[PBE+U] V₂Co₃Na₇O₁₂ (C2, #5): net magnetic moment = 0.08 μB per atom
[DFT-PBEsol] CuCo₂Ru (Imm2, #44), -4.5% uniaxial deformation along [010] (remark: doubtful): energy relative to the unstrained cell = 24.78 meV/atom
[DFT-r2SCAN] HfWS₄ (P6̄m2, #187) (remark: doubtful): density of states within about 0.2 eV of the Fermi level = 0.128 states/eV per atom
[rVV10] PdZrS₄ (P2/m, #10), -1.2% biaxial strain parallel to (100): energy relative to the unstrained cell = 2.416 meV/atom, mean in-plane stress, positive in tension = -1.549 GPa
[DFT-PBEsol] CoPd₃B₄ (Pm, #6), at the lattice parameters of Fe₃CoB₄: density of states within about 0.2 eV of the Fermi level = 0.412 states/eV per atom
[DFT-PBE] WNb₂TaSi₄ (R3m, #160): volume = 16.8 Å³ per atom
[AM05] Pd₂Pt₄Si₃ (Amm2, #38): density of states within about 0.2 eV of the Fermi level = 0.231 states/eV per atom
[DFT-PBE] MoWV₂Te₈ (P3m1, #156), +1% biaxial strain parallel to (0001): net magnetic moment = 0.14 μB per atom
[DFT-PBEsol] PdCoFe₂ (Pmmm, #47): net magnetic moment = 1.84 μB per atom
[DFT-PBE] TiHfGe₂ (Pmmn, #59): formation energy = -0.46 eV per atom
[B3LYP] SnAl₂ZnO₆ (P3̄m1, #164), -2% biaxial strain parallel to (0001): calculated band gap = 0.78 eV
[DFT-PBE] Li2HfWO6 (R3), -3% uniaxial strain along [0001] (remark: doubtful): mean electron effective mass = 1.23 electron masses
[DFT-PBEsol] BiAgO₂ (P4mm, #99): volume = 14.9 Å³ per atom
[Vashishta (force field)] SiO₂ (P6₂22, #180), -1% biaxial strain parallel to (112̄0): energy relative to the unstrained cell = 0.810 meV/atom, mean in-plane stress, positive in tension = -0.988 GPa
[DFT-r2SCAN] AlGaYN₃ (P3m1, #156) (remark: doubtful: the cell is unstable against strain in DFT): bulk modulus = 209 GPa
[DFT-PBEsol] WSnYbO₆ (P4mm, #99): density = 7.935 g/cm³, mean distance to the nearest neighbour = 1.979 Å, lattice constant a = 3.863 Å, mean distance from the Sn site to its 5 nearest neighbours = 2.005 Å
[DFT-PBEsol] γ-P3N5 (Imm2), -3.6% uniaxial strain along [001]: static dielectric constant = 10.7 [experimental value: P3N5 (amorphous): static permittivity = 4.4 (film, 298 K, plasma-deposited, independent of frequency)]
[DFT-PBE] Ti₄Si₃Ge (Cmmm, #65): volume = 15.0 Å³ per atom
[DFT-PBEsol] HAlO2, sheet: ionization potential = 5.73 eV
[DFT-PBE] zincblende BeO: density = 2.970 g/cm³, mean distance to the nearest neighbour = 1.656 Å, lattice constant a = 3.824 Å, shortest distance from Be to another atom = 1.656 Å [experimental value: BeO (P63mc): density = 3000 kg/m³ (300 K)]
[DFT-r2SCAN] Al₁₀WNb (P312, #149): lattice constant a = 4.906 Å, lattice constant c = 8.919 Å, density = 4.881 g/cm³, mean distance to the nearest neighbour = 2.753 Å, shortest distance from W to its first shell of neighbours = 2.740 Å, longest distance from W to its first shell of neighbours = 2.833 Å
[HSE06@PBE] MgSrS₂ (R3̄m, #166): calculated smallest direct gap = 4.075 eV
[PET-OMat-S (machine-learned potential)] Nb3WO8 (Immm): bulk modulus = 220 GPa
[DFT-PBE] PdPtF₈ (C2, #5), +1% uniaxial deformation along [100]: longest distance from Pt to its first shell of neighbours = 2.041 Å, mean transverse strain = -0.494 %